Calculated properties

triclinic C₁₈H₁₀Cl₂N₂O [P1̄, No. 2] was studied in r2SCAN+rVV10, where its mean Bader effective charge QB of C equals 0.18 e, its mean Bader effective charge QB of H equals 0.09 e, its mean Bader effective charge QB of O equals -1.18 e, its mean Bader effective charge QB of N equals -1.25 e and its mean Bader effective charge QB of Cl equals -0.21 e. eta-Ta₂N₃ [Pnma, No. 62] was studied in r2SCAN, where its mean Bader effective charge QB of Ta equals 2.42 e and its mean Bader effective charge QB of N equals -1.61 e. trigonal KLiPuCl₆ [P3̄1c, No. 163] was studied in r2SCAN+U, where its mean Bader effective charge QB of K equals 0.89 e, its mean Bader effective charge QB of Li equals 0.92 e, its mean Bader effective charge QB of Pu equals 2.31 e and its mean Bader effective charge QB of Cl equals -0.69 e. orthorhombic Mg₄(CN₂)N₂ [Pnma, No. 62] was studied in r2SCAN, where its mean Bader effective charge QB of Mg equals 1.70 e, its mean Bader effective charge QB of C equals 1.69 e and its mean Bader effective charge QB of N equals -2.12 e. Within r2SCAN+rVV10, C10H8N4O2 [P21/c] is found to have a mean Bader effective charge QB of C of 0.68 e, a mean Bader effective charge QB of H of 0.10 e, a mean Bader effective charge QB of O of -1.14 e and a mean Bader effective charge QB of N of -1.32 e. orthorhombic Y₂PdPt₅ [Pbam, No. 55] was studied in r2SCAN, where its mean Bader effective charge QB of Y equals 1.79 e, its mean Bader effective charge QB of Pd equals -0.34 e and its mean Bader effective charge QB of Pt equals -0.65 e. CsSO3F [P21/c] was studied in r2SCAN, where its mean Bader effective charge QB of Cs equals 0.94 e, its mean Bader effective charge QB of S equals 4.02 e, its mean Bader effective charge QB of O equals -1.41 e and its mean Bader effective charge QB of F equals -0.73 e. Within r2SCAN+U+rVV10, monoclinic CuAsF₅ [C2/c, No. 15] is found to have a mean Bader effective charge QB of Cu of 1.46 e, a mean Bader effective charge QB of As of 2.09 e and a mean Bader effective charge QB of F of -0.71 e. Within r2SCAN+rVV10, monoclinic In₂Se₅ [Cc, No. 9] is found to have a mean Bader effective charge QB of In of 1.12 e and a mean Bader effective charge QB of Se of -0.45 e. FeNi3 [Pnma] was studied in r2SCAN, where its mean Bader effective charge QB of Fe equals 0.42 e and its mean Bader effective charge QB of Ni equals -0.14 e. PtAuF6 [P-1] was studied in r2SCAN, where its mean Bader effective charge QB of Pt equals 2.04 e, its mean Bader effective charge QB of Au equals 1.30 e and its mean Bader effective charge QB of F equals -0.56 e. orthorhombic Y₆InGa₂ [Immm, No. 71] was studied in r2SCAN, where its mean Bader effective charge QB of Y equals 1.13 e, its mean Bader effective charge QB of In equals -2.49 e and its mean Bader effective charge QB of Ga equals -2.14 e. orthorhombic BaIrZn₂ [Cmcm, No. 63] was studied in r2SCAN, where its mean Bader effective charge QB of Ba equals 1.20 e, its mean Bader effective charge QB of Ir equals -1.36 e and its mean Bader effective charge QB of Zn equals 0.08 e. orthorhombic Mg₂NiPdGa₄ [Amm2, No. 38] was studied in r2SCAN, where its mean Bader effective charge QB of Mg equals 1.60 e, its mean Bader effective charge QB of Ni equals -1.08 e, its mean Bader effective charge QB of Pd equals -1.49 e and its mean Bader effective charge QB of Ga equals -0.16 e. Within r2SCAN+rVV10, CH7F5N4Zr [Pnma] is found to have a mean Bader effective charge QB of Zr of 2.87 e, a mean Bader effective charge QB of C of 1.85 e, a mean Bader effective charge QB of N of -1.06 e, a mean Bader effective charge QB of H of 0.47 e and a mean Bader effective charge QB of F of -0.76 e. cubic Ca₃Pd₄Ge₄ [I4̄3m, No. 217] was studied in r2SCAN, where its mean Bader effective charge QB of Ca equals 1.41 e, its mean Bader effective charge QB of Pd equals -0.80 e and its mean Bader effective charge QB of Ge equals -0.26 e.